Calculated properties

According to r²SCAN, the interface between ErPt2 and ZnO (0001) has an interface energy of -2.24 J/m².

At the r²SCAN level, YRh5 on AlGaN2(0001) shows an interface energy of 0.04 J/m².